Computed values

compound; symmetry; functional; single-crystal elastic constant C11 [GPa]; single-crystal elastic constant C12 [GPa]; single-crystal elastic constant C13 [GPa]; single-crystal elastic constant C33 [GPa]; single-crystal elastic constant C44 [GPa]; single-crystal elastic constant C66 [GPa]
Zn2Ni3Fe; P4/mmm, #123; DFT (r2SCAN); 235; 105; 164; 210; 117; 59.7